monoclinic Ga₃AlSeTe₅ in Cm, substitutional Bi on the Te site (Bi_Te) (site 2 of 5), 1 in every 15 substituted by r²SCAN+D4 → substitution energy 1.25 eV
tetragonal ScNi₂P₂ in I4/mmm by vdW-DF-cx → calculated band gap 0.00 eV
orthorhombic Nb₅Si₂P in Fmmm, substitutional Zn on the Si site (Zn_Si), 1 in every 8 substituted by HSE06 → substitution energy 1.28 eV
TiGa6 in P63/mmc, neutral Ti-on-Ga antisite (site 1 of 2), 28-atom cell, Ga-rich by r²SCAN+D3(BJ)-ATM+SOC → formation energy 1.44 eV
cubic VFeCoGa in F4̄3m, substitutional Ge on the Ga site (Ge_Ga), with 12.5% germanium by r²SCAN+rVV10 (remark: doubtful) → density of states within about 0.4 eV of the Fermi level 0.561 states/eV per atom, spin polarisation near the Fermi level 8.29 %, net spin moment of the cell 8.768 μB, largest spin moment on one atom 1.476 μB
monoclinic yttrium sesquiselenide (Y₂Se₃) in C2/m, neutral missing Y atom (V_Y) (site 2 of 3), 30 atoms per supercell by r²SCAN → mean outward shift of the defect site's first shell of neighbours 0.104 Å, largest shift of a host atom 0.142 Å
(112̄0) rhombohedral PbCdSTe surface in R3m, 6.3-Å-thick slab by PBEsol → ionization potential 5.02 eV
(0001) rhombohedral Na₂Li₂PbSb₂ surface in R3̄m, 8.4-Å-thick slab by HSE06 → ionization potential 2.78 eV
Cu8Ge in I4/mmm, (100) surface, 3.8 Å film by r²SCAN → mean distance to the nearest neighbour 2.415 Å, distance between the film's outermost nuclei 2.375 Å, shortest distance between two atoms 2.364 Å
(112̄0) rhombohedral KUF₆ surface in R3̄, 3.8-Å-thick slab by PET-OMat-S (machine-learned potential) → surface energy 0.07 J/m2
L12 Fe₃Ga, substitutional Zn on the Ga site (Zn_Ga), 1 in every 8 substituted by r²SCAN → density of states within about 0.4 eV of the Fermi level 0.485 states/eV per atom, spin polarisation near the Fermi level -51.01 %, net spin moment of the cell 58.59 μB, largest spin moment on one atom 2.615 μB
indium(III) antimonide-I by HISS → calculated widest gap near the Fermi level 0.614 eV, calculated gap between filled and empty levels 0.614 eV [measured: band gap = 0.17 eV (zincblende, 300 K)]
trigonal Ca₃Mg₄Y₂ in P3̄m1 by r²SCAN+SOC (remark: doubtful: it includes the strain energy of another functional's geometry) → formation energy -0.03 eV/atom
(1 0 0) tetragonal Nb₇Mo surface in I4/mmm, 9.2-Å-thick slab by r²SCAN+D3(BJ)-ATM → density of states within about 0.2 eV of the Fermi level 1.126 states/eV per atom
monoclinic Hf₃Zr₂Ti₂N₇ in C2/m by rev-vdW-DF2 (remark: doubtful: it includes the strain energy of another functional's geometry) → formation energy -2.04 eV/atom
triclinic AlSeO₄F in P1̄, neutral missing O atom (V_O) (site 1 of 4), 28 atoms per supercell by r²SCAN+D3(BJ) → calculated widest gap near the Fermi level 3.842 eV, calculated gap between filled and empty levels 3.842 eV
VCuAl in I4mm, neutral V-on-Al antisite, 27-atom cell by PBEsol+DMFT → largest lasting moment of a d shell in the paramagnet 0.648 μB, largest instantaneous moment of a d shell 1.981 μB
(1 0 0) tetragonal CeAgAs₂ surface in P4/nmm, 6.1-Å-thick slab by MACE-MPA-0 (machine-learned potential) → surface energy 1.06 J/m2
Sn3Ge2Si7 in P3m1, Al substituting for Si (site 7 of 7), 1 in 21 by r²SCAN → calculated gap between filled and empty levels 0.000 eV
trigonal Sc₂Rh₃Ga in P3̄m1 by r²SCAN+SOC → density of states within about 0.4 eV of the Fermi level 0.270 states/eV per atom
(0 1 0) monoclinic K₃LaF₆ surface in C2/m, 6.7-Å-thick slab by r²SCAN → ionization potential 7.48 eV
bcc elemental iron, substitutional vanadium, 1 in every 32 substituted by PBEsol (remark: doubtful) → substitution energy -0.68 eV
perovskite yttrium orthoscandate by HSE06 → calculated band gap 6.37 eV [measured: YScO3 (phase not stated): band gap = 5.8 eV (film, co-sputtered on Ge)]
tetragonal IrAl₅ in I4/mcm by rev-vdW-DF2 → density of states within about 0.4 eV of the Fermi level 0.309 states/eV per atom
(0 1 0) orthorhombic GeSiCSn surface in Pmm2, 9.4-Å-thick slab by HSE12s → calculated band gap 0.00 eV
(1 0 0) tetragonal BaLaFeO₄ surface in I4mm, 7.5-Å-thick slab by HSE06 → calculated band gap 2.28 eV
(0 0 1) orthorhombic Sc₅PS₄ surface in Immm, 9.1-Å-thick slab by r²SCAN → mean distance to the nearest neighbour 2.551 Å, distance between the film's outermost nuclei 7.494 Å, shortest distance between two atoms 2.449 Å
zinc gallium oxide spinel, substitutional Rh on the Zn site (Rh_Zn), 1 in every 4 substituted by HSE06 → calculated widest gap near the Fermi level 2.741 eV, calculated gap between filled and empty levels 2.741 eV, net spin moment of the cell 3 μB, largest spin moment on one atom 2.078 μB
orthorhombic WMoTe₄ in Cmm2, free-standing 2D crystal, 1-layer by rVV10 → formation energy 0.03 eV/atom
(1 1 0) tetragonal Mg₄Sc₅Al surface in P4/mmm, 5.0-Å-thick slab by r²SCAN → density of states within about 0.2 eV of the Fermi level 1.352 states/eV per atom
monoclinic Sr₆AgIn in C2/m, neutral In-on-Sr antisite (In_Sr) (13-fold site), 32 atoms per supercell by HISS → density of states within about 0.4 eV of the Fermi level 0.769 states/eV per atom
Mg2Cd2Se3Te in R3m, neutral Cd vacancy (next to 4 Se), 32-atom cell, from the pure elements by r²SCAN → formation energy 3.68 eV